Calculated properties

1. ZnSnBi2 (Pmmn), -2% uniaxial strain along [001]: DFT-HSE06 theoretical band-gap energy 0.00 eV
2. monoclinic barium calcium tantalum oxide (Ba2CaTaO6) (C2/m): DFT-r2SCAN E_f -3.09 eV per atom